| Crystal | Space group | Case | Theory | Remark | Result |
|---|---|---|---|---|---|
| NbLaO$_{4}$ | P2$_{1}$/c, #14 | - | r²SCAN | - | formation energy -3.33 eV per atom |
| Cu2MgGeTe4 | I-42m | (112) surface | r²SCAN | may be polar | surface energy 0.40 J m-2 |
| Ti$_{3}$Mg$_{2}$O$_{8}$ | P6$_{3}$mc, #186 | - | HSE | - | computed direct band gap 4.51 eV |
| SnCa$_{7}$N$_{6}$ | Ibam, #72 | - | HSE | - | computed direct band gap 2.21 eV; computed E$_{gap}$ with SO coupling 2.12 eV; density 3.40 g/cc; energy relative to competing phases 36 meV per atom |
| Ga2AlAs3 | I-4m2 | - | r2SCAN+rVV10 | - | density 4.80 g/cc; energy relative to competing phases 3 meV per atom; crystal binding energy relative to isolated atoms 3.66 eV per atom |
| SrPd2Ag3 | P6/mmm | - | r²SCAN | - | incompressibility 89 GPa |
| 6H-IrSrO$_{3}$ (111) surface | C2/c, #15 | - | r²SCAN | - | surface energy 1.10 J m-2 |
| antiperovskite AlLa$_{3}$N | - | - | linear response in r2SCAN | - | electron-phonon mass enhancement parameter λ at the r2SCAN level 0.37 |